Computed values

With LDA, we obtain for polar orthorhombic (Pca21) ZrO2 with Se on 6.25% of the anion sites (stress-free, Zr32O60Se4 cell, lowest unconstrained path found for polarization reversal in 32 formula units) (remark: not checked against measurements) a ΔEsw (switching barrier) of 25.2 meV per formula unit.
With detailed balance with unit sticking on rev-vdW-DF2, we obtain for N₂/Ti₅Si₃(0001) with mixed Si/Ti termination (remark: this method missed its lab check on binding energies; the program warned about an electronic state) a desorption rate constant at 200 °C, log10(k/s⁻¹) of -9.6, a desorption rate constant at 300 °C, log10(k/s⁻¹) of -5.0 and a desorption rate constant at 400 °C, log10(k/s⁻¹) of -1.9.
With LAK on r2SCAN geometries, we obtain for an O atom (bonded to 2 Ga and 1 Zn; 3.40 Å from the defect) at an O vacancy (charge 0; the missing O was bonded to 1 In and 2 Zn; nearest metals Zn at 1.8 Å, In at 1.8 Å, Zn at 1.8 Å, In at 3.4 Å and In at 3.4 Å) in amorphous In-Ga-Zn oxide (In:Ga:Zn = 1:3:2) (remark: such values missed their lab check; a learned potential made the glass) a ¹⁷O quadrupole coupling constant (C_Q) of 4.64 MHz.
Calculations on monolayer GaSe-type AlSe on a polar monolayer of CuInP2Se6 (√3×√3 on 1×1 cells, rotated by 30°, the polar layer strained to fit, as the polar layer's dipole switches from away from GaSe-type AlSe to toward it) with rev-vdW-DF2 (remark: not checked against measurements; sensitive to the choice of valence shells) yield an energy change ΔE of -0.78 meV Å⁻².
With ωB97M-V/SMD//B3LYP-D4, we obtain for cleavage of Si-O in Si(OH)₃-OC₂H₅ (cluster model for deposited SiO₂) by H₃PO₄, in water (microsolvated by 3 extra waters, 1 mol/L etchant, associative route) (remark: this method missed its lab check) a contribution of the gas-phase electronic energy to Δ‡G at T = 25 °C of -109.5 kJ mol⁻¹, a continuum solvation correction ΔΔG_solv to the free-energy barrier at 25 °C of 105.3 kJ mol⁻¹, a ZPE contribution to ΔG‡ at 25 °C of 4.6 kJ mol⁻¹, a thermal enthalpy term ΔH‡_therm of the Gibbs energy of activation at 25 °C of -6.0 kJ mol⁻¹ and an activation entropy term −TΔS‡ at 25 °C of 69.3 kJ mol⁻¹.
Calculations on the reaction MoCp(CO)2(NO)* + O* → MoCp(CO)(NO)* + CO2* on Mo(110) precovered with 11.4 O per nm² (1.75 nm² surface supercell) with optB88-vdW//rev-vdW-DF2 (remark: the same calculation in rev-vdW-DF2 missed its lab check on clean surfaces' barriers; the layer rearranges into a higher form than its reference, and a lower one may exist; the layer rearranges into a lower form than its reference; the layer has a lower arrangement that the search missed) yield a ΔE‡ from the separately adsorbed reactants of 2.04 eV.
Calculations on the reaction Rh(CH2CHCHCH2)(Cp)* → Rh(CH2CHCHCH2)* + (Cp)* on Rh(211) precovered with 1.7 (Cp) per nm² (1.78 nm² surface supercell) with harmonic transition-state theory on optB88-vdW//rev-vdW-DF2 (remark: the same calculation in rev-vdW-DF2 missed its lab check on clean surfaces' barriers; the layer rearranges into a higher form than its reference, and a lower one may exist; the search may have missed a lower arrangement of the layer; may be too fast, as any rise to the separated fragments isn't counted) yield a log10 of the rate constant of the forward reaction in s⁻¹ at 200 °C of 11.2, a log10 of the rate constant of the forward reaction in s⁻¹ at 300 °C of 11.6, a log10 of the rate constant of the forward reaction in s⁻¹ at 400 °C of 11.8 and a log₁₀ of the reaction probability per gas-surface collision at 300 °C, without blocking by the layer of 0.0.
With PBEsol ΔSCF on r2SCAN+rVV10 geometries, we obtain for an In atom (bonded to 3 Cl, and to 2 O of the surface) of intact adsorbed InCl3 on hydroxylated monoclinic HfO2(-111), with 2.3 terminal OH and 2.3 bridging OH per nm² (coverage 0.76 per nm²) (remark: its lab check passed, but had no case like this; its calibration, in a metal, may not carry over) an In 3d5/2 core-level binding energy (CLBE, from the surface's pre-adsorption vacuum level, aligned to one measured peak) of 450.17 eV.
With r2SCAN+rVV10//rev-vdW-DF2, we obtain for the reaction Ta(HN(CH3)2)(N(CH3)2)4(NH)* → Ta(N(CH3)2)4(NH)* + HN(CH3)2* on N-terminated ε-TaN(10-11) (remark: the same calculation in rev-vdW-DF2 missed its lab check) an activation barrier relative to the adsorbed reactant of 0.22 eV.
Calculations on H in an interstitial position neighboring a La-for-Hf substitution in zircon-type hafnium silicate (charge -1, spin 1/2, about C1 symmetry, nucleus: La with 8 O at 2.31 to 2.50 Å and 1 H at 2.62 Å, part of the defect, 2.62 Å from the atom with the most spin) with DD-PBE0 on HSE06 geometries (remark: this charge is never the stable one) yield a spin density integrated over the atom's Voronoi cell of -0.003 electrons.
Calculations on missing oxygen atom in amorphous In-Zn oxide with an In-to-Zn atomic ratio of 1:3 (mean of the samples) with HSE06 + transition-state theory with r2SCAN prefactors (remark: a learned potential made the glass; not checked against measurements) yield a log10 D (cm²/s) at 100 °C, q = +2 of -19.5, a log10 D (cm²/s) at 200 °C, q = +2 of -15.6, a log10 D (cm²/s) at 300 °C, q = +2 of -13.1 and a log10 D (cm²/s) at 400 °C, q = +2 of -11.4.
Calculations on zinc substituting for hafnium near the interface of amorphous HfO₂ on amorphous In₃GaZn₂O₈ (a-HfO₂, 2.0 Å from interface 1, 8-fold O-coordinated site, EF = VBM of a-In₃GaZn₂O₈, μ referenced to hcp Zn and hcp Hf) with HISS (remark: one site in one model; not converged with the cell's size; a hybrid's energy for a metal is a doubtful reference; not checked against measurements) yield an E_form(q = +2) of 5.76 eV.
With harmonic transition-state theory on r2SCAN+rVV10//rev-vdW-DF2, we obtain for the reaction Si₃H₈* + F* → SiH₃SiH₂SiH₂* + HF* on Si-terminated ZrSi₂(021) (axes c < a < b) (remark: the same calculation in rev-vdW-DF2 missed its lab check on barriers; an adsorbed state has a lower form, perhaps behind a barrier; a pose with a barely broken bond is lower; the path may rise further; a lower path, on which other bonds change too, may exist; only an estimate, as no saddle converged) a log10 k_fwd (s⁻¹ per site, unit coverages) at 200 °C of 2.0, a log10 k_fwd (s⁻¹ per site, unit coverages) at 300 °C of 3.9 and a log10 k_fwd (s⁻¹ per site, unit coverages) at 400 °C of 5.3.
Calculations on the reaction Ir(hfac)(CO)2(g) + 5/4 N2H4(g) → Ir(s) + CF3CHO(g) + 2 HCN(g) + 3 CO(g) + 1/4 N2(g) + 3 HF(g) (hfac: hexafluoroacetylacetonate) with ωB97M-V with measured sublimation enthalpies (remark: this method missed its lab check) yield a ΔH_rxn(298 K) of 1.44 eV.
With ωB97M-V/C-PCM//B3LYP-D4, we obtain for the aqueous cleavage of the Si-P bond of Si(OH)3-PH2 (a cluster model of phosphorus-doped silicon) by HF (microsolvated by 3 extra waters, 1 mol/L etchant, associative route) (remark: this method missed its lab check; the change with temperature is unreliable) a log₁₀(k_TST/s⁻¹) per bond (80 °C, [etchant] = 1 M) of 0.8.
Calculations on Mo in solid solution in rhodium silicide (RhSi) (Pnma) (Δμi ≤ 0 and vacancy E_f ≥ 0 as the only bounds on the rich limits, no limits from other compounds) with RPBE on r2SCAN geometries (remark: the same calculation in r2SCAN missed its lab check; this route is in doubt) yield an equilibrium activation energy Q for diffusion via Rh vacancies in the Rh-rich limit, measured from its lowest-energy site of 5.11 eV and an equilibrium Ea for Rh-vacancy-assisted diffusion from the ground-state site, Si-rich of 3.47 eV.
Calculations on a normal Ge-O bond in the near-interface region of the GeO₂/Ge(001) stack (1.4 Å into the amorphous GeO2 from interface 1, total charge 0, reaction: Ge-O + H2 → Ge-H + H-O) with HSE06 (remark: one path at one site in one model; may include a change elsewhere in the stack; not checked against measurements) yield a formation energy of the initial state from the neutral site and gas-phase H₂ of 0.18 eV, an apparent reaction barrier measured from the isolated neutral site and gaseous H₂ of 1.71 eV and an energy of the reaction-path end point relative to the neutral site and H₂ at infinite separation of -0.10 eV.
With transition-state theory on PBEsol, we obtain for a single Bi adatom on Zr(0001) (remark: the same calculation in r2SCAN+rVV10 missed its lab check on barriers; only a scale, as the barrier is under 3 kT) a surface-diffusion hop rate per path, lowest-barrier direction, 100 °C of 1.2e+11 s⁻¹, a surface-diffusion hop rate per path, lowest-barrier direction, 250 °C of 2.4e+11 s⁻¹ and a surface-diffusion hop rate per path, lowest-barrier direction, 400 °C of 3.6e+11 s⁻¹.
With PBEsol, we obtain for the band of the Si-N stretch of NH2 bonded to Si (mixed with the motion of the slab's own bonds; 6 modes per cell) on amorphous Si₃N₄ surface carrying 4.3 × 10¹⁴ NH₂/cm² and 4.3 × 10¹⁴ NH/cm² (1.2 nm² supercell) (remark: not checked against measurements; one small patch, and a learned potential made the glass) an integrated IR absorption intensity per cell, polarised along the surface normal of 110 km/mol.
Calculations on Ga-site-doped GaN (P63mc, [Zr]/([Zr]+[Ga]) = 2.78%, N_Zr = 1.2×10²¹ cm⁻³) (neutral dopants on a regular lattice, r2SCAN cell of the dopant-free crystal, SOC off) with HSE06 on r2SCAN geometries (remark: not checked against measurements) yield a height of the Fermi level above the conduction band bottom in the undoped crystal with the same free-electron density and a uniform neutralising background of 1.370 eV.
With DD-PBE0, we obtain for O vacancy in amorphous In–Sn–Zn–O with a cation ratio In:Sn:Zn of 4:1:1 (remark: a learned potential made the glass; not checked against measurements) a σ(Em,min) over sites, single vacancy hop, q = +2 of 0.35 eV.
With LAK on r2SCAN geometries, we obtain for a Ga atom (bonded to 5 O; 3.07 Å from the defect) at an O vacancy holding two H (charge +2; as one H on metal and a hydroxyl; the missing O was bonded to 4 Zn; nearest metals Zn at 1.8 Å, Zn at 1.9 Å, Zn at 2.1 Å, Zn at 2.4 Å and Zn at 3.4 Å) in amorphous Ga-Zn oxide (Ga:Zn = 1:2) (remark: such values missed their lab check; a learned potential made the glass; the sign means little, as η is near 1) a nuclear quadrupole coupling constant C_Q of ⁷¹Ga of 21.2 MHz.
Calculations on Cl in an interstitial position neighboring Ge on a lattice site in silicon (Si) (total magnetic moment 0 μB for q = +1 and 1 μB for q = 0) with r2SCAN (remark: the pair isn't bound at some charges; depends on the cell's size) yield a configuration coordinate displacement ΔQ for the +1/0 transition of 0.50 amu^½ Å and a maximum atomic displacement between charge states +1 and 0 of 0.05 angstrom.
With HSE06, we obtain for the O interstitial near the amorphous Al₂O₃/bixbyite In₂O₃(001) interface (0.0 Å into the amorphous Al2O3 from interface 2, bonded to 1 Al + 1 In + 1 O at charge +2, bonded to 4 In at charge -2) (remark: one site in one model; a metastable level; not converged with the cell's size; this method missed its lab check) a +2/+1 ionization level above the VBM of bixbyite In₂O₃ of 1.64 eV, a transition level below conduction band of bixbyite In2O3 (+2/+1) of 0.96 eV, a Fermi level above the amorphous Al₂O₃ VBM at which charge states +2 and +1 have equal formation energy of 1.18 eV and an E_CBM(a-Al₂O₃) − ε(+2/+1) of 4.26 eV.